With harmonic transition-state theory on optB88-vdW//rev-vdW-DF2, we obtain for the reaction Ir(EtCp)(cod)* → Ir(cyclo[C(CHCH3)CHCHCHCH])(cod)* + H* on Ir(111) precovered with 0.6 (EtCp) per nm² (1.61 nm² cell, cod: 1,5-cyclooctadiene) (remark: the same calculation in rev-vdW-DF2 missed its lab check on clean surfaces' barriers; any barrier to entering the layer is left out; may be too fast, as any rise to the separated fragments isn't counted) a log10 of the reaction probability per collision from the gas (300 °C, if the layer doesn't block it) of -0.3.
With harmonic transition-state theory on rev-vdW-DF2, we obtain for the cleavage reaction C2H2(a) → 2 CH(a) on the CO-covered Rh(111) facet (6.0 CO per square nanometre) (slab cell with a surface area of 1.01 nm²) (remark: this method missed its lab check on clean surfaces' barriers; any barrier to entering the layer is left out) a log10 of the reaction probability per collision from the gas (300 °C, if the layer doesn't block it) of 0.0.
With harmonic transition-state theory on optB88-vdW//rev-vdW-DF2, we obtain for scission of surface-bound HCOOH into surface-bound HCO and OH on Mo(110) predosed with F to 10.7 atoms/nm² (slab cell with a surface area of 1.12 nm²) (remark: the same calculation in rev-vdW-DF2 missed its lab check on clean surfaces' barriers; the layer has a lower arrangement that the search missed; the barrier may be too high, as the path starts above the reactants' lowest state; the layer rearranges into a higher form than its reference, and a lower one may exist; any barrier to entering the layer is left out) a log10 of the reaction probability per collision from the gas (300 °C, if the layer doesn't block it) of 0.0.
With harmonic transition-state theory on RPBE//rev-vdW-DF2, we obtain for the reaction Ru(C2H5)Cp(CO)2* → RuCp(CO)2* + C2H5* on Ru(0001) precovered with 10.1 O per nm² (slab cell with a surface area of 1.59 nm²) (remark: any barrier to entering the layer is left out; may be too fast, as any rise to the separated fragments isn't counted) a log10 of the reaction probability per collision from the gas (300 °C, if the layer doesn't block it) of -22.4.
Calculations on the reaction AlH3(N(CH3)3)* → AlH2(N(CH3)3)* + H* on Al/Ni-terminated NiAl(110) precovered with 22.4 Ni per nm² (slab cell with a surface area of 0.94 nm²) with harmonic transition-state theory on rev-vdW-DF2 (remark: this method missed its lab check on clean surfaces' barriers; may be too fast, as any rise to the separated fragments isn't counted) yield a log10 of the reaction probability per collision from the gas (300 °C) of 0.0.
Calculations on MoO2Cl2(a) → MoO2Cl(a) + Cl(a) on Si-terminated t-MoSi2(112) predosed to a coverage of 7.3 O atoms/nm² (slab cell with a surface area of 1.24 nm²) with harmonic transition-state theory on optB88-vdW//rev-vdW-DF2 (remark: the same calculation in rev-vdW-DF2 missed its lab check on clean surfaces' barriers; the layer has a lower arrangement that the search missed; the surface itself rearranges; may include a further rebuilding of the surface; may be too fast, as any rise to the separated fragments isn't counted) yield a log10 of the reaction probability per collision from the gas (300 °C, if the layer doesn't block it) of 0.0.